DFT results

* bond scission in SiClN(C(CH₃)(NCH(CH₃)₂))(CH(CH₃)₂)* giving iPr-amd* + SiCl* on NiSi(111) with mixed Ni/Si termination, iPr-amd: N,N'-diisopropylacetamidinate: RPBE//rev-vdW-DF2 (remark: not checked against measurements; the surface itself rearranges) ΔE_rxn (species adsorbed separately) -0.76 eV
* reaction cymene* + O* → cyclo[C(CH(CH3)2)CHCHC(CH2)CHCH]* + OH* on Ru(0001), cymene: p-cymene: r²SCAN+rVV10//rev-vdW-DF2 (remark: not checked against measurements) ΔE_rxn (species adsorbed separately) 0.18 eV